Computed values

the beryllium tungsten fluoride BeW₂F₈ (C2) was studied in r2SCAN+U, where its volume equals 15.2 Å³ per atom. Within r²SCAN, the calcium zinc silicide CaZnSi (P6₃/mmc) (spin polarization neglected) is found to have a volume of 21.0 Å³ per atom. Nb₂NS (P6₃/mmc) was studied in r2SCAN+rVV10, where its volume equals 13.6 Å³ per atom. the strontium scandium rhenium oxide Sr₂ScReO₆ (I4/m) was studied in r²SCAN, where its volume equals 12.8 Å³ per atom.